Computed values

Mg3K2Br8 in C2/m, no. 12 by r2SCAN+rVV10 shifted to the HSE06 gap → absorption threshold for vertical transitions at α = 1 μm⁻¹ 5.36 eV, computed absorption onset relative to the band gap 0.09 eV, absorption threshold for vertical transitions at α = 10 μm⁻¹ 6.34 eV, direct absorption coefficient at 589 nm 0.00 per μm, maximum theoretical PV efficiency for a 0.5-micrometer-thick absorber (direct absorption only) 0.0 %
KCsSiSe2S in C2/m, no. 12 by r2SCAN+rVV10 shifted to the HSE06 gap → absorption threshold for vertical transitions at α = 1 μm⁻¹ 3.82 eV, computed absorption onset relative to the band gap 0.38 eV, absorption threshold for vertical transitions at α = 10 μm⁻¹ 4.33 eV, direct absorption coefficient at 589 nm 0.00 per μm, maximum theoretical PV efficiency for a 0.5-micrometer-thick absorber (direct absorption only) 0.3 %